First-principles data

| formula | space group | method | remark | result |
|---|---|---|---|---|
| CaLaCo$_{4}$As$_{4}$ | P4/mmm | r²SCAN | doubtful | G$_{H}$ 52.68 GPa; E$_{VRH}$ 133.6 GPa; elastic constant C$_{11}$ 207.3 GPa; elastic constant C$_{12}$ 36.94 GPa; elastic constant C$_{13}$ 78.17 GPa; elastic constant C$_{33}$ 98.81 GPa |
| Cs$_{2}$PdTeO$_{6}$ | P$\bar{3}$m1 | SevenNet-0 (machine-learned potential) | - | G$_{H}$ 10.21 GPa; E$_{VRH}$ 27.22 GPa; elastic constant C$_{11}$ 32.47 GPa; elastic constant C$_{12}$ 14.76 GPa; elastic constant C$_{13}$ 11.80 GPa; elastic constant C$_{33}$ 145.1 GPa |
| Hf$_{2}$Ni$_{2}$AlSb | I$\bar{4}$2d | r²SCAN | - | G$_{H}$ 87.52 GPa; E$_{VRH}$ 217.1 GPa; elastic constant C$_{11}$ 267.8 GPa; elastic constant C$_{12}$ 77.56 GPa; elastic constant C$_{13}$ 75.31 GPa; elastic constant C$_{33}$ 261.4 GPa |
| Ga2TeSe | P3m1 | PET-OMat-S+D3(BJ) (machine-learned potential) | - | G$_{H}$ 17.36 GPa; E$_{VRH}$ 43.34 GPa; elastic constant C$_{11}$ 77.90 GPa; elastic constant C$_{12}$ 22.53 GPa; elastic constant C$_{13}$ 11.55 GPa; elastic constant C$_{33}$ 34.68 GPa |
| Ca$_{3}$Cd$_{4}$ | Immm | PET-MAD-S 1.6 (machine-learned potential) | - | G$_{H}$ 16.94 GPa; E$_{VRH}$ 43.42 GPa; maximum phonon frequency at Γ (simulation cell) 170.7 cm-1; Poisson's ratio (Hill) 0.282; polycrystalline longitudinal sound velocity 3.389 km/s; polycrystalline transverse sound velocity 1.869 km/s |
| WMoS3Te | Cm | PET-MAD-S 1.6+D3(BJ) (machine-learned potential) | - | G$_{H}$ 32.54 GPa; E$_{VRH}$ 81.10 GPa; Poisson's ratio (Hill) 0.246 |
| MgZnTi2O6 | R3 | PBEsol | - | G$_{H}$ 75.31 GPa; E$_{VRH}$ 198.4 GPa; ZnTiO$_{3}$–MgTiO$_{3}$ mixing energy (R$\bar{3}$ endmembers as reference) -2.457 meV atom⁻¹; Poisson's ratio (Hill) 0.317; polycrystalline longitudinal sound velocity 7.846 km/s; polycrystalline transverse sound velocity 4.060 km/s |
| Mg$_{2}$SeI$_{2}$ | P$\bar{3}$m1 | SevenNet-l3i5+D3(BJ) (machine-learned potential) | - | G$_{H}$ 9.83 GPa; E$_{VRH}$ 25.54 GPa; elastic constant C$_{11}$ 62.07 GPa; elastic constant C$_{12}$ 19.13 GPa; elastic constant C$_{13}$ 6.51 GPa; elastic constant C$_{33}$ 25.46 GPa |
| NbRu3Ni2Al4 | Amm2 | SevenNet-0 (machine-learned potential) | - | G$_{H}$ 52.88 GPa; E$_{VRH}$ 145.7 GPa; Poisson's ratio (Hill) 0.377; polycrystalline longitudinal sound velocity 5.943 km/s; polycrystalline transverse sound velocity 2.640 km/s; Debye temperature from elastic constants 371.6 K |
| BeHg4Te5 | Cm | PET-MAD-S 1.6 (machine-learned potential) | - | G$_{H}$ 15.53 GPa; E$_{VRH}$ 41.44 GPa; Poisson's ratio (Hill) 0.335; polycrystalline longitudinal sound velocity 2.904 km/s; polycrystalline transverse sound velocity 1.448 km/s; Debye temperature from elastic constants 151.6 K |
| Cr$_{5}$Mn | C2/m | MEAM (force field) | - | G$_{H}$ 88.24 GPa; E$_{VRH}$ 227.5 GPa; Poisson's ratio (Hill) 0.289; polycrystalline longitudinal sound velocity 6.416 km/s; polycrystalline transverse sound velocity 3.495 km/s; Debye temperature from elastic constants 506.1 K |
| NbIr$_{2}$Cu | I4/mmm | PET-OMat-S (machine-learned potential) | - | G$_{H}$ 98.57 GPa; E$_{VRH}$ 260.9 GPa; elastic constant C$_{11}$ 330.6 GPa; elastic constant C$_{12}$ 180.3 GPa; elastic constant C$_{13}$ 214.1 GPa; elastic constant C$_{33}$ 339.8 GPa |
| SrCo$_{3}$Rh$_{2}$P$_{2}$ | Cm | PET-OMat-S (machine-learned potential) | - | G$_{H}$ 64.76 GPa; E$_{VRH}$ 166.3 GPa; maximum phonon frequency at Γ (simulation cell) 403.5 cm-1; SrRh$_{5}$P$_{2}$–SrCo$_{5}$P$_{2}$ mixing energy (Immm endmembers as reference) 12.36 meV atom⁻¹; Poisson's ratio (Hill) 0.284; polycrystalline longitudinal sound velocity 5.324 km/s |
| CsCrTe$_{2}$ | C2/m | PBEsol | - | G$_{H}$ 20.99 GPa; E$_{VRH}$ 52.82 GPa; largest local magnetic moment (spin contribution) 3.081 μ_B; Poisson's ratio (Hill) 0.258; polycrystalline longitudinal sound velocity 3.311 km/s; polycrystalline transverse sound velocity 1.890 km/s |
| MnCoCdSi | P4mm | MACE-MPA-0 (machine-learned potential) | - | G$_{H}$ 61.06 GPa; E$_{VRH}$ 154.8 GPa; elastic constant C$_{11}$ 180.4 GPa; elastic constant C$_{12}$ 66.28 GPa; elastic constant C$_{13}$ 81.38 GPa; elastic constant C$_{33}$ 180.0 GPa |
| BaPd$_{2}$SnSb | P2$_{1}$/m | PET-OMat-S (machine-learned potential) | - | G$_{H}$ 22.70 GPa; E$_{VRH}$ 61.16 GPa; Poisson's ratio (Hill) 0.347; polycrystalline longitudinal sound velocity 3.512 km/s; polycrystalline transverse sound velocity 1.700 km/s; Debye temperature from elastic constants 194.6 K |
| LiRhS$_{2}$ | P$\bar{3}$m1 | rev-vdW-DF2 | - | G$_{H}$ 41.21 GPa; E$_{VRH}$ 104.5 GPa; elastic constant C$_{11}$ 170.5 GPa; elastic constant C$_{12}$ 60.93 GPa; elastic constant C$_{13}$ 42.40 GPa; elastic constant C$_{33}$ 87.76 GPa |
| BaV$_{2}$F$_{12}$ | P1 | PET-MAD-S 1.6+D3(BJ) (machine-learned potential) | - | G$_{H}$ 5.71 GPa; E$_{VRH}$ 15.41 GPa; Poisson's ratio (Hill) 0.350 |
| Ba3In2Bi2Sb2 | Cm | MACE-MPA-0 (machine-learned potential) | - | G$_{H}$ 10.90 GPa; E$_{VRH}$ 28.37 GPa; maximum phonon frequency at Γ (simulation cell) 116.7 cm-1; Ba$_{3}$In$_{2}$Bi$_{4}$–Ba$_{3}$In$_{2}$Sb$_{4}$ mixing energy (C2/m endmembers as reference) 1.341 meV atom⁻¹; Poisson's ratio (Hill) 0.301; polycrystalline longitudinal sound velocity 2.467 km/s |
| ScPt$_{3}$Al$_{2}$ | P6$_{3}$/mmc | PET-MAD-S 1.6 (machine-learned potential) | - | G$_{H}$ 77.74 GPa; E$_{VRH}$ 200.1 GPa; elastic constant C$_{11}$ 287.2 GPa; elastic constant C$_{12}$ 126.1 GPa; elastic constant C$_{13}$ 94.45 GPa; elastic constant C$_{33}$ 223.7 GPa |
| La$_{4}$CoPd$_{3}$Ge$_{4}$N$_{4}$ | I$\bar{4}$2m | PET-OMat-S (machine-learned potential) | - | G$_{H}$ 51.46 GPa; E$_{VRH}$ 134.8 GPa; maximum phonon frequency at Γ (simulation cell) 591.6 cm-1; LaPdGeN–LaCoGeN mixing energy (P4/nmm endmembers as reference) 2.748 meV atom⁻¹; Poisson's ratio (Hill) 0.310; polycrystalline longitudinal sound velocity 4.937 km/s |
| Nb2Co2Cu | P4/mbm | PET-OMat-S (machine-learned potential) | - | G$_{H}$ 58.25 GPa; E$_{VRH}$ 158.2 GPa; elastic constant C$_{11}$ 235.4 GPa; elastic constant C$_{12}$ 132.6 GPa; elastic constant C$_{13}$ 179.4 GPa; elastic constant C$_{33}$ 242.6 GPa |
| MgCdHgZnS$_{4}$ | I$\bar{4}$ | MACE-MPA-0 (machine-learned potential) | - | G$_{H}$ 19.71 GPa; E$_{VRH}$ 52.86 GPa; maximum phonon frequency at Γ (simulation cell) 317.8 cm-1; Mg$_{2}$HgZnS$_{4}$–Cd$_{2}$HgZnS$_{4}$ mixing energy (I$\bar{4}$2m endmembers as reference) 0.121 meV atom⁻¹; Poisson's ratio (Hill) 0.341; polycrystalline longitudinal sound velocity 4.217 km/s |
| PdAuBi$_{6}$ | R$\bar{3}$ | PET-OMAD-S (machine-learned potential) | - | G$_{H}$ 9.97 GPa; E$_{VRH}$ 28.34 GPa; elastic constant C$_{11}$ 82.72 GPa; elastic constant C$_{12}$ 60.43 GPa; elastic constant C$_{13}$ 54.03 GPa; elastic constant C$_{33}$ 57.51 GPa |